We ran DFT-r2SCAN on V$_{4}$Ru$_{5}$Ir (C2/m) and found that its ratio of absorption cross-section to particle volume for a small sphere suspended in water at wavelengths of 400 to 700 nm is 5.6 μm²/μm³ and its ratio of absorption cross-section to particle volume for a small sphere suspended in water at wavelengths of 700 to 1350 nm is 2.1 μm²/μm³.
We ran DFT-r2SCAN on KYMo$_{2}$O$_{8}$ (Pbcn) and found that its ratio of bulk modulus to shear modulus is 1.90, its longitudinal elastic wave velocity (v$_{l}$) is 3.85 km/s, its shear sound velocity is 2.14 km/s, its average sound speed v$_{avg}$ is 2.39 km/s, its Debye characteristic temperature is 285 K and its amorphous limit of the lattice thermal conductivity is 0.73 W/mK.
We ran DFT-r2SCAN on Pd$_{6}$SnTe (P4/mmm) and found that its L* is 83, its CIELAB a* is 1, its CIE b* is 1 and its CIELAB chroma C* is 1.
When Ba$_{2}$Rh$_{4}$Si$_{5}$ (Cmcm) is calculated with DFT-r2SCAN, the ε$_{2}$^inter(3 eV) is 15 and the ε$_{2}$^inter(5 eV) is 7.2.
When CrGa$_{2}$ (P4/mmm) is calculated with DFT-r2SCAN, the L* is 75, the CIELAB a* is 0.00, the CIE b* is -6 and the CIELAB chroma C* is 6.
We ran r²SCAN+U on Ba$_{2}$LuNpO$_{6}$ (Fm$\bar{3}$m) and found that its abs(C$_{Q}$) for Lu is 102 MHz, its frequency of the uppermost Lu NQR line is 21.8 MHz, its electric field gradient V$_{zz}$ at O is 0.69 ×10²¹ V/m², its O-site field-gradient asymmetry parameter is 0.64, its abs(C$_{Q}$) for O is 0.426 MHz and its frequency of the uppermost O NQR line is 0.120 MHz.
We ran r²SCAN shifted to the HSE06 gap + spin-orbit coupling on AgPbBiCl$_{6}$ (P$\bar{3}$1c) and found that its ordinary refractive index at 589 nm is 2.29 and its RI at 589 nm (along c) is 2.28.
We ran r²SCAN+rVV10 on CsNaHfS3 (Cmcm) and found that its hole effective mass along the c axis is 0.60 m₀, its m*$_{h}$,b is 2.1 m₀ and its hole effective mass along the a axis is 14 m₀.
We ran r²SCAN+rVV10 on Ca$_{4}$As$_{2}$Te (Fd$\bar{3}$m) and found that its electron effective mass m* is 0.54 m₀.
When Na(CH$_{4}$ON$_{2}$)Cl·H$_{2}$O (C2) is calculated with r²SCAN+rVV10, the second-order elastic constant C$_{11}$ is 46.0 GPa, the second-order elastic constant C$_{12}$ is 14.6 GPa, the second-order elastic constant C$_{13}$ is 12.7 GPa, the second-order elastic constant C$_{22}$ is 27.6 GPa, the second-order elastic constant C$_{23}$ is 14.5 GPa and the second-order elastic constant C$_{33}$ is 31.2 GPa.
When NbCoRuAl (F$\bar{4}$3m) is calculated with DFT-r2SCAN, the maximum sphere-projected spin moment is 1.41 Bohr magnetons.
When BaCuAl (Pnma) is calculated with DFT-r2SCAN, the shortest Cu–Al distance is 2.47 Å and the shortest Ba–Cu distance is 3.07 Å.